DFT results

* diffusive transport of phosphorus along the Rh(111)/TiN(111) coincidence interface (TiN terminated by N), matched at 16:13 surface cells, rotated by 13.9°, TiN strained by -0.4% and -0.4%: RPBE (remark: the same calculation in r2SCAN missed its lab check; an idealized interface) energy of the substitutional P above the most stable state of P there 0.01 eV, energy of the pair of substitutional P and a vacancy on Rh sites above the most stable state of P there 0.00 eV